Computed values

[PET-OMAD-S (machine-learned potential)] beta-WC: relative energy E_rel vs. the WC-type polymorph = 456.8 meV atom⁻¹